{"formula": "Co₄Al₁₁", "sg": "P1̄", "xc": "r²SCAN", "wavelength at the reflectance minimum [nm]": 550, "minimum reflectance of the dip [%]": 50}
{"formula": "BaGd₂Sc₂O₇", "sg": "P4₂/mnm", "xc": "r²SCAN", "mean Bader basin volume V_Bader of Ba [Å³]": 22.6, "mean Bader basin volume V_Bader of Gd [Å³]": 14.9, "mean Bader basin volume V_Bader of Sc [Å³]": 8.1, "mean Bader basin volume V_Bader of O [Å³]": 14.0}
{"formula": "Sr₂MgZn₄Si₃", "sg": "P4̄m2", "xc": "r²SCAN", "unscreened plasma energy of the conduction electrons [eV]": 3.67, "minimum unscreened ħω_p over polarizations [eV]": 1.45, "lowest plasmon frequency [eV]": 13.02, "fraction of incident sunlight absorbed by an opaque specimen [%]": 49, "T_vis of a 10 nm film [%]": 21, "width of the energy range where the principal components of Re ε differ in sign [eV]": 0.55}
{"formula": "AgIBr5", "sg": "P-1", "xc": "r²SCAN+rVV10", "DOS at EF [per eV per atom]": 0.16}
{"formula": "BaRuIrP₂", "sg": "I4̄m2", "xc": "r²SCAN", "absorption cross section per particle volume (C_abs/V) for a small sphere immersed in water, 400 to 700 nm [μm²/μm³]": 15, "absorption cross section per particle volume (C_abs/V) for a small sphere immersed in water, 700 to 1350 nm [μm²/μm³]": 4.9}
{"formula": "NbFeIrZn", "sg": "F4̄3m", "xc": "r²SCAN", "avg. spin mag. moment per Fe (own + induced) [μB]": 2.16}
{"formula": "FrBi2Cl7", "sg": "Cmmm", "xc": "r²SCAN+rVV10", "energy above hull (E_hull) [meV per atom]": 35, "mass per unit volume [g/cm³]": 4.56, "ΔHf (incl. SOC) [eV per atom]": -1.361}
{"formula": "Ba2ZnTcO6", "sg": "Fm-3m", "xc": "HSE06", "computed bandgap energy [eV]": 1.39}